Simulation summary

monoclinic CsAgPtTe$_2$ (P2/m) was studied in DFT-r2SCAN, where its density equals 6.85 g/cm³ and its cohesive energy equals 3.32 eV/atom.

Within r2SCAN+rVV10, monoclinic Rb$_2$PaF$_7$ (C2/c) is found to have a density of 5.50 g/cm³ and a cohesive energy of 5.27 eV/atom.

Li₂HgSBr₂ (Cmc2₁) was studied in r2SCAN+rVV10, where its density equals 4.49 g/cm³, its energy above competing phases equals 32 meV/atom and its cohesive energy equals 2.88 eV/atom.

hexagonal Sc$_3$Mg$_2$NiPb$_3$ (P6$_3$/mcm) was studied in DFT-r2SCAN, where its density equals 7.17 g/cm³, its energy above competing phases equals 61 meV/atom, its cohesive energy equals 3.54 eV/atom and its states at Fermi level equals 0.45 per eV per atom.

cubic MnPdF$_6$ (Fm$\bar{3}$m) was studied in DFT-PBE, where its density equals 3.65 g/cm³ and its cohesive energy equals 3.68 eV/atom.

Within DFT-r2SCAN, hexagonal Lu$_2$Be$_4$O (P$\bar{6}$m2) is found to have a density of 7.05 g/cm³, an energy above competing phases of 274 meV/atom, a cohesive energy of 4.58 eV/atom and a states at Fermi level of 0.30 per eV per atom.

Within DFT-r2SCAN, orthorhombic CsLu$_3$O$_5$ (Pmmm) is found to have a density of 8.11 g/cm³, an energy above competing phases of 69 meV/atom and a cohesive energy of 6.45 eV/atom.

YScSeS (P63mc) was studied in DFT-PBE, where its density equals 4.88 g/cm³, its energy above competing phases equals -30 meV/atom, its cohesive energy equals 5.36 eV/atom and its states at Fermi level equals 0.32 per eV per atom.